Relaxed structures from a DFT study of Cl substituting for Mo at the coincidence interface of tetragonal MoSi2(110) with two sheets of graphene

They can include metastable forms and reference structures, such as a clean host or a free molecule. Learned potentials proposed many of the starting structures, and made any amorphous part.

A slab (C52ClMo23Si48), relaxed in r2SCAN+rVV10 with the first 38 atoms held:
124
Lattice="9.0194 0 0 4.4882 7.8234 0 0 0 30.99" pbc="T T F"
C 7.858 0.377 9.85
C 2.656 0.578 9.848
C 1.267 0.98 9.848
C 7.508 1.781 9.849
C 9.935 2.381 9.847
C 8.547 2.784 9.845
C 5.771 3.59 9.845
C 8.198 4.189 9.836
C 6.811 4.592 9.836
C 10.623 4.79 9.837
C 9.237 5.19 9.842
C 11.661 5.792 9.847
C 5.082 1.182 9.855
C 3.694 1.58 9.854
C 6.119 2.185 9.851
C 3.344 2.985 9.873
C 1.954 3.387 9.86
C 4.384 3.991 9.859
C 4.03 5.392 9.86
C 6.461 5.994 9.852
C 5.07 6.396 9.876
C 8.884 6.595 9.87
C 7.495 6.999 9.852
C 11.312 7.197 9.853
C 9.923 7.601 9.871
C 4.717 7.801 9.863
Si 2.821 0.325 13.205
Si 7.336 0.313 13.216
Si 5.017 1.593 13.217
Si 9.534 1.587 13.218
Si 5.071 4.234 13.215
Si 9.578 4.234 13.225
Si 7.263 5.503 13.223
Si 11.767 5.507 13.202
Mo 2.789 2.919 13.265
Mo 7.305 2.905 13.273
Mo 5.035 6.819 13.263
Mo 9.533 6.828 13.267
C 4.025 0.169 6.486
C 2.637 0.571 6.485
C 6.452 0.771 6.485
C 5.063 1.172 6.486
C 8.878 1.373 6.485
C 7.49 1.774 6.485
C 2.286 1.974 6.486
C 9.917 2.376 6.485
C 4.712 2.576 6.486
C 3.324 2.978 6.486
C 7.139 3.178 6.485
C 5.751 3.579 6.485
C 9.566 3.78 6.484
C 8.177 4.181 6.484
C 2.973 4.381 6.486
C 10.604 4.783 6.485
C 5.399 4.983 6.485
C 4.011 5.385 6.486
C 7.826 5.585 6.485
C 6.438 5.987 6.485
C 10.253 6.187 6.486
C 8.864 6.588 6.486
C 12.679 6.789 6.486
C 11.291 7.19 6.486
C 6.087 7.391 6.486
C 4.698 7.792 6.486
Si 1.68 2.27 15.434
Si 6.189 2.268 15.434
Si 3.899 3.556 15.432
Si 8.409 3.554 15.436
Si 3.922 6.18 15.431
Si 8.431 6.182 15.434
Si 6.143 7.466 15.431
Si 10.65 7.466 15.433
Mo 3.92 0.958 15.472
Mo 8.431 0.955 15.472
Mo 6.166 4.867 15.475
Mo 10.676 4.868 15.473
Si 2.802 0.308 17.711
Si 7.312 0.307 17.717
Si 5.039 1.605 17.708
Si 9.55 1.603 17.718
Mo 2.79 2.913 17.719
Mo 7.301 2.907 17.716
Si 5.049 4.223 17.721
Si 9.556 4.22 17.709
Si 7.28 5.515 17.722
Si 11.795 5.516 17.711
Mo 5.03 6.829 17.708
Mo 9.54 6.823 17.718
Mo 8.435 0.948 19.99
Mo 3.917 0.953 19.969
Si 1.673 2.268 19.974
Si 6.174 2.27 19.967
Si 3.918 3.561 19.993
Si 8.414 3.567 19.967
Mo 6.159 4.879 19.966
Mo 10.679 4.87 19.969
Si 3.924 6.177 19.962
Si 8.416 6.167 19.993
Si 6.145 7.464 19.962
Si 10.655 7.471 19.973
Si 2.828 0.314 22.191
Si 5.03 1.595 22.237
Mo 2.806 2.918 22.23
Mo 7.293 2.921 22.18
Si 9.569 4.223 22.237
Si 11.776 5.495 22.189
Mo 9.527 6.811 22.23
Si 7.297 0.339 22.266
Si 9.53 1.632 22.266
Si 5.085 4.233 22.326
Si 7.253 5.489 22.324
Mo 5.038 6.815 22.28
Mo 3.883 0.924 24.381
Mo 8.374 1.053 24.402
Si 6.127 2.354 24.413
Si 8.364 3.65 24.414
Mo 10.722 4.883 24.381
Si 3.733 6.265 24.355
Si 6.162 7.666 24.365
Si 1.68 2.342 24.526
Si 3.902 3.514 24.514
Si 8.465 6.158 24.516
Si 10.586 7.502 24.529
Cl 4.844 7.186 26.329

A slab (C52ClMo23Si48), relaxed in r2SCAN+rVV10 with the first 38 atoms held:
124
Lattice="9.0194 0 0 4.4882 7.8234 0 0 0 30.99" pbc="T T F"
C 7.858 0.377 9.85
C 2.656 0.578 9.848
C 1.267 0.98 9.848
C 7.508 1.781 9.849
C 9.935 2.381 9.847
C 8.547 2.784 9.845
C 5.771 3.59 9.845
C 8.198 4.189 9.836
C 6.811 4.592 9.836
C 10.623 4.79 9.837
C 9.237 5.19 9.842
C 11.661 5.792 9.847
C 5.082 1.182 9.855
C 3.694 1.58 9.854
C 6.119 2.185 9.851
C 3.344 2.985 9.873
C 1.954 3.387 9.86
C 4.384 3.991 9.859
C 4.03 5.392 9.86
C 6.461 5.994 9.852
C 5.07 6.396 9.876
C 8.884 6.595 9.87
C 7.495 6.999 9.852
C 11.312 7.197 9.853
C 9.923 7.601 9.871
C 4.717 7.801 9.863
Si 2.821 0.325 13.205
Si 7.336 0.313 13.216
Si 5.017 1.593 13.217
Si 9.534 1.587 13.218
Si 5.071 4.234 13.215
Si 9.578 4.234 13.225
Si 7.263 5.503 13.223
Si 11.767 5.507 13.202
Mo 2.789 2.919 13.265
Mo 7.305 2.905 13.273
Mo 5.035 6.819 13.263
Mo 9.533 6.828 13.267
C 3.994 0.132 6.486
C 2.605 0.533 6.486
C 6.42 0.733 6.486
C 5.032 1.135 6.486
C 8.847 1.335 6.485
C 7.459 1.737 6.485
C 2.254 1.937 6.486
C 9.885 2.338 6.485
C 4.681 2.539 6.486
C 3.293 2.94 6.487
C 7.107 3.14 6.485
C 5.719 3.542 6.485
C 9.534 3.742 6.484
C 8.146 4.144 6.485
C 2.941 4.344 6.486
C 10.572 4.746 6.486
C 5.368 4.946 6.485
C 3.98 5.348 6.486
C 7.795 5.548 6.485
C 6.406 5.949 6.486
C 10.221 6.15 6.486
C 8.833 6.551 6.486
C 12.648 6.751 6.486
C 11.26 7.153 6.486
C 6.055 7.353 6.486
C 4.667 7.755 6.486
Si 1.679 2.269 15.433
Si 6.19 2.268 15.435
Si 3.9 3.556 15.433
Si 8.409 3.554 15.435
Si 3.922 6.18 15.43
Si 8.431 6.182 15.435
Si 6.142 7.465 15.432
Si 10.652 7.466 15.433
Mo 3.92 0.959 15.47
Mo 8.432 0.954 15.473
Mo 6.166 4.868 15.474
Mo 10.676 4.867 15.473
Si 2.803 0.308 17.717
Si 7.313 0.307 17.711
Si 5.04 1.604 17.717
Si 9.55 1.604 17.709
Mo 2.791 2.908 17.716
Mo 7.301 2.913 17.719
Si 5.047 4.22 17.709
Si 9.56 4.223 17.721
Si 7.285 5.515 17.712
Si 11.791 5.515 17.721
Mo 5.031 6.822 17.719
Mo 9.54 6.829 17.707
Mo 3.927 0.947 19.989
Mo 8.427 0.954 19.969
Si 1.665 2.27 19.966
Si 6.184 2.268 19.973
Si 3.905 3.567 19.966
Si 8.429 3.562 19.993
Mo 6.17 4.87 19.969
Mo 10.669 4.879 19.965
Si 3.908 6.167 19.992
Si 8.434 6.177 19.963
Si 6.147 7.47 19.973
Si 10.656 7.463 19.963
Si 7.339 0.313 22.19
Si 9.541 1.595 22.237
Mo 2.784 2.92 22.179
Mo 7.317 2.918 22.23
Si 5.06 4.224 22.237
Si 7.268 5.496 22.191
Mo 5.019 6.811 22.23
Si 2.788 0.338 22.266
Si 5.022 1.632 22.266
Si 9.596 4.233 22.324
Si 11.764 5.488 22.325
Mo 9.548 6.814 22.28
Mo 8.394 0.924 24.381
Mo 3.866 1.054 24.402
Si 1.618 2.355 24.413
Si 3.855 3.651 24.413
Mo 6.213 4.885 24.381
Si 8.248 6.265 24.362
Si 10.672 7.673 24.359
Si 6.19 2.345 24.528
Si 8.412 3.515 24.515
Si 3.956 6.158 24.515
Si 6.078 7.502 24.526
Cl 9.334 7.173 26.33

A slab (C52Mo24Si48), relaxed in r2SCAN+rVV10 with the first 38 atoms held:
124
Lattice="9.0194 0 0 4.4882 7.8234 0 0 0 30.99" pbc="T T F"
C 7.858 0.377 9.85
C 2.656 0.578 9.848
C 1.267 0.98 9.848
C 7.508 1.781 9.849
C 9.935 2.381 9.847
C 8.547 2.784 9.845
C 5.771 3.59 9.845
C 8.198 4.189 9.836
C 6.811 4.592 9.836
C 10.623 4.79 9.837
C 9.237 5.19 9.842
C 11.661 5.792 9.847
C 5.082 1.182 9.855
C 3.694 1.58 9.854
C 6.119 2.185 9.851
C 3.344 2.985 9.873
C 1.954 3.387 9.86
C 4.384 3.991 9.859
C 4.03 5.392 9.86
C 6.461 5.994 9.852
C 5.07 6.396 9.876
C 8.884 6.595 9.87
C 7.495 6.999 9.852
C 11.312 7.197 9.853
C 9.923 7.601 9.871
C 4.717 7.801 9.863
Si 2.821 0.325 13.205
Si 7.336 0.313 13.216
Si 5.017 1.593 13.217
Si 9.534 1.587 13.218
Si 5.071 4.234 13.215
Si 9.578 4.234 13.225
Si 7.263 5.503 13.223
Si 11.767 5.507 13.202
Mo 2.789 2.919 13.265
Mo 7.305 2.905 13.273
Mo 5.035 6.819 13.263
Mo 9.533 6.828 13.267
C 4.067 0.172 6.482
C 2.679 0.573 6.482
C 6.494 0.773 6.482
C 5.106 1.175 6.482
C 8.921 1.375 6.481
C 7.532 1.777 6.482
C 2.328 1.977 6.482
C 9.959 2.379 6.481
C 4.755 2.579 6.482
C 3.366 2.981 6.483
C 7.181 3.181 6.481
C 5.793 3.582 6.482
C 9.608 3.783 6.481
C 8.22 4.184 6.481
C 3.015 4.384 6.482
C 10.646 4.786 6.482
C 5.442 4.986 6.482
C 4.054 5.388 6.483
C 7.869 5.588 6.481
C 6.48 5.989 6.482
C 10.295 6.19 6.482
C 8.907 6.591 6.482
C 12.722 6.792 6.483
C 11.334 7.193 6.482
C 6.129 7.393 6.482
C 4.741 7.795 6.483
Si 1.679 2.269 15.435
Si 6.189 2.267 15.436
Si 3.899 3.555 15.435
Si 8.409 3.554 15.438
Si 3.923 6.18 15.432
Si 8.431 6.182 15.437
Si 6.143 7.466 15.433
Si 10.652 7.466 15.434
Mo 3.92 0.958 15.471
Mo 8.432 0.953 15.472
Mo 6.166 4.867 15.473
Mo 10.676 4.868 15.472
Si 2.802 0.307 17.717
Si 7.312 0.307 17.717
Si 5.04 1.604 17.717
Si 9.55 1.603 17.717
Mo 2.789 2.911 17.714
Mo 7.299 2.911 17.714
Si 5.047 4.219 17.718
Si 9.557 4.219 17.718
Si 7.285 5.515 17.718
Si 11.795 5.515 17.717
Mo 5.033 6.822 17.713
Mo 9.543 6.823 17.713
Mo 3.922 0.955 19.97
Mo 8.431 0.955 19.97
Si 1.671 2.263 19.976
Si 6.18 2.263 19.976
Si 3.907 3.559 19.976
Si 8.417 3.559 19.976
Mo 6.166 4.866 19.971
Mo 10.676 4.867 19.97
Si 3.915 6.175 19.976
Si 8.424 6.175 19.976
Si 6.152 7.47 19.976
Si 10.661 7.47 19.976
Mo 2.789 2.91 22.215
Mo 7.299 2.91 22.215
Mo 5.033 6.822 22.215
Mo 9.543 6.822 22.215
Si 2.813 0.312 22.255
Si 7.322 0.312 22.255
Si 5.031 1.597 22.255
Si 9.541 1.597 22.255
Si 5.057 4.224 22.256
Si 9.566 4.224 22.255
Si 7.275 5.509 22.256
Si 11.785 5.509 22.255
Mo 3.922 0.954 24.41
Mo 8.431 0.955 24.41
Mo 6.166 4.866 24.41
Mo 10.676 4.866 24.41
Si 1.691 2.274 24.489
Si 6.2 2.274 24.489
Si 3.888 3.547 24.489
Si 8.398 3.547 24.489
Si 3.935 6.186 24.489
Si 8.444 6.186 24.489
Si 6.132 7.458 24.489
Si 10.641 7.458 24.489
